orthorhombic Sn2Cs2Br3I3 (Cmmm, no. 65), -0.5% uniaxial strain along [100] / DFT (r2SCAN) / strain-induced change in total energy 0.145 meV atom⁻¹ / stress along the uniaxial loading direction (positive for tension) -0.214 GPa
hexagonal ordered MoSe0.5Te1.5 (P-6m2, no. 187), +1% biaxial strain in the (0001) plane, other dimensions held / rev-vdW-DF2 / strain-induced change in total energy 2.245 meV atom⁻¹ / avg. in-plane stress (+ = tension) 1.609 GPa
monoclinic GeSi2O6 (C2, no. 5), -0.75% biaxial strain in the (100) plane / DFT (PBE) / strain-induced change in total energy 0.539 meV atom⁻¹ / avg. in-plane stress (+ = tension) -0.656 GPa
TiNb2CN2 (Imm2), +0.75% uniaxial strain along [001] / PET-OMAD-S (machine-learned potential) / strain-induced change in total energy 0.646 meV atom⁻¹ / stress along the uniaxial loading direction (positive for tension) 2.604 GPa
monoclinic ordered Sc0.5Ga0.5N (Cm, no. 8), -2.25% biaxial strain in the (001) plane, other dimensions held / PET-OMat-S (machine-learned potential) / strain-induced change in total energy 13.73 meV atom⁻¹ / avg. in-plane stress (+ = tension) -7.764 GPa
TiCoO2Br2, freestanding sheet, -2% uniaxial strain in its plane, at right angles to a shortest lattice vector / SevenNet-l3i5 (machine-learned potential) / strain-induced change in total energy 3.293 meV atom⁻¹ / σ2D (uniaxial, tensile positive) -2.421 N/m
KIr4O8 (I4/m), -3% biaxial strain in the (001) plane / DFT (PBE) (remark: doubtful) / strain-induced change in total energy 15.27 meV atom⁻¹
cadmium germanium phosphide chalcopyrite, +1.5% uniaxial strain along [100] / DFT (PBEsol) / strain-induced change in total energy 1.060 meV atom⁻¹ / stress along the uniaxial loading direction (positive for tension) 1.069 GPa
tin selenide (SnSe), freestanding sheet, -1% biaxial strain in its plane / SevenNet-0 (machine-learned potential) / strain-induced change in total energy 1.450 meV atom⁻¹ / avg. in-plane σ2D (tension > 0) -0.526 N/m
orthorhombic MgZn2O3 (magnesium zinc oxide) (Imm2, no. 44), +2% biaxial strain in the (001) plane / SevenNet-l3i5 (machine-learned potential) / strain-induced change in total energy 2.768 meV atom⁻¹ / avg. in-plane stress (+ = tension) 1.752 GPa
Ga5AlAs6 (Cm), +1.6% uniaxial strain along [001], other dimensions held / SevenNet-0 (machine-learned potential) / strain-induced change in total energy 1.858 meV atom⁻¹ / stress along the uniaxial loading direction (positive for tension) 1.546 GPa
TeSe2 (P43212), +2% biaxial strain in the (110) plane / DFT (PBE) / strain-induced change in total energy 1.883 meV atom⁻¹ / avg. in-plane stress (+ = tension) 0.629 GPa / hole effective mass (harmonic mean over directions) 0.510 mₑ
monoclinic intermetallic RuCo (Pm, no. 6), +0.75% biaxial strain in the (001) plane / SevenNet-l3i5 (machine-learned potential) / strain-induced change in total energy 1.731 meV atom⁻¹ / avg. in-plane stress (+ = tension) 2.912 GPa
Ba2BiSbS6 (C2/m), +4.5% uniaxial strain along [100], other dimensions held / DFT (PBE) / strain-induced change in total energy 12.63 meV atom⁻¹ / stress along the uniaxial loading direction (positive for tension) 3.172 GPa
tetragonal Sr2CaTi2O7 (strontium calcium titanium oxide) (I4mm, no. 107), +2.25% shear strain between [001] and [110] / MACE-MPA-0 (machine-learned potential) (remark: doubtful: the cells may differ in a second way, such as a distortion that only some of them made, so their differences needn't come from the stated change) / strain-induced change in total energy 0.603 meV atom⁻¹ / shearing stress (τ) 1.351 GPa
Ti2Sn2S7Se, sheet, +3.2% uniaxial strain along a shortest lattice vector, other dimensions held / PET-MAD-S 1.6 (machine-learned potential) / strain-induced change in total energy 8.106 meV atom⁻¹ / σ2D (uniaxial, tensile positive) 2.118 N/m
monoclinic SnGa4Se7 (tin gallium selenide) (Pc, no. 7), -0.5% uniaxial strain along [001] / PET-OMAD-S (machine-learned potential) / strain-induced change in total energy 0.096 meV atom⁻¹ / stress along the uniaxial loading direction (positive for tension) -0.233 GPa
orthorhombic ordered W0.5Mo0.5O3 (Imma, no. 74), +1.5% biaxial strain in the (001) plane / DFT (r2SCAN) (remark: doubtful) / strain-induced change in total energy 8.175 meV atom⁻¹
trigonal LuLaO2S (P3m1, no. 156), +1.5% biaxial strain in the (0001) plane, other dimensions held / DFT (PBE) / strain-induced change in total energy 4.551 meV atom⁻¹ / avg. in-plane stress (+ = tension) 2.306 GPa
wurtzite magnesium oxide, +1.5% biaxial strain in the (11-20) plane / rigid-ion Morse (force field) / strain-induced change in total energy 1.945 meV atom⁻¹ / avg. in-plane stress (+ = tension) 1.816 GPa
orthorhombic IrWO5 (iridium tungsten oxide) (Amm2, no. 38), +0.8% biaxial strain in the (001) plane / MACE-MPA-0 (machine-learned potential) / strain-induced change in total energy 2.418 meV atom⁻¹ / avg. in-plane stress (+ = tension) 3.462 GPa
MgPbO2 (magnesium lead oxide), freestanding sheet, +4% biaxial strain in its plane / DFT (PBEsol) / strain-induced change in total energy 34.50 meV atom⁻¹ / avg. in-plane σ2D (tension > 0) 9.977 N/m
orthorhombic intermetallic FeCoNi (Imm2, no. 44), -1% uniaxial strain along [100] / MEAM (force field) / strain-induced change in total energy 0.706 meV atom⁻¹ / stress along the uniaxial loading direction (positive for tension) -2.034 GPa
rhombohedral ordered In0.4Ga0.6N (R3m, no. 160), -1% biaxial strain in the (0001) plane / DFT (PBEsol) / strain-induced change in total energy 2.863 meV atom⁻¹ / avg. in-plane stress (+ = tension) -3.410 GPa
tetragonal intermetallic Mn2FeCo (P4/mmm, no. 123), +1% uniaxial strain along [001] / LDA (VWN) (remark: doubtful: it includes the strain energy of another functional's geometry) / strain-induced change in total energy 1.927 meV atom⁻¹
Ge4S3Se5 (C2), -1% biaxial strain in the (001) plane / DFT (PBE) / strain-induced change in total energy 0.843 meV atom⁻¹ / avg. in-plane stress (+ = tension) -0.469 GPa
orthorhombic intermetallic Zr3Ta3Ga4 (Amm2, no. 38), -1.6% biaxial strain in the (001) plane / PET-OMat-S (machine-learned potential) / strain-induced change in total energy 8.310 meV atom⁻¹ / avg. in-plane stress (+ = tension) -4.654 GPa
β-germanium nitride, -1% biaxial strain in the (0001) plane / r2SCAN+D3(BJ) / strain-induced change in total energy 3.435 meV atom⁻¹ / avg. in-plane stress (+ = tension) -4.523 GPa
orthorhombic ordered NiGe0.5Si0.5 (Pmc21, no. 26), +2.4% biaxial strain in the (001) plane / MACE-MPA-0 (machine-learned potential) / strain-induced change in total energy 8.023 meV atom⁻¹ / avg. in-plane stress (+ = tension) 4.030 GPa
orthorhombic Nb7MoN8 (niobium molybdenum nitride) (Pmm2, no. 25), +1.6% biaxial strain in the (010) plane / MACE-MPA-0 (machine-learned potential) / strain-induced change in total energy 7.862 meV atom⁻¹ / avg. in-plane stress (+ = tension) 7.241 GPa
tetragonal BaCuGaP2 (barium copper gallium phosphide) (I-4m2, no. 119), +0.5% uniaxial strain along [100] / SevenNet-0 (machine-learned potential) / strain-induced change in total energy 0.112 meV atom⁻¹ / stress along the uniaxial loading direction (positive for tension) 0.344 GPa
wurtzite CdS (P63mc), -2.4% biaxial strain in the (0001) plane, other dimensions held / DFT (LDA) / strain-induced change in total energy 13.11 meV atom⁻¹ / avg. in-plane stress (+ = tension) -3.748 GPa